vapor-phase GeH₂ insertion into a bond of WO₂Cl₂ producing WO₂(GeH₂Cl)Cl by ωB97X-D3(BJ) -> Hirshfeld charge on W in the product 0.68 e, Hirshfeld charge on Ge in the product 0.25 e